DFT results

We ran DFT-r2SCAN on Ba4Au9Al13 in P-6m2 and found that its mean Bader basin volume (Ba) is 24.9 Å³, its mean Bader basin volume (Au) is 33.7 Å³ and its mean Bader basin volume (Al) is 10.9 Å³. We ran r2SCAN+rVV10 on arsenic pentaselenide in Fdd2 and found that its electron density of states mass is 2.7 m_e, its effective density of conduction states at 300 K is 1.1e+20 per cm³, its distance to the next conduction band is 0.00 eV, its hole mass is 3.0 m_e, its hole density of states mass is 6.4 m_e and its effective density of valence states at 300 K is 4.1e+20 per cm³. We ran r2SCAN+rVV10 on RbTlGeSeS₂ in C2/m and found that its computed band gap is 1.82 eV. When Bi₂ZrS₅ in Cmcm is calculated with r2SCAN+rVV10, the nearest neighbours (Zr–S) is 2.51 Å and the nearest neighbours (Bi–S) is 2.65 Å.